{"formula": "ordered Cs0.5Rb0.5BrF6", "sg": "No. 166", "xc": "vdW-DF", "remark": "doubtful: it includes the strain energy of another functional's geometry", "E_mix (ref. CsBrF6 and RbBrF6, both R-3m) [meV per atom]": 1.058}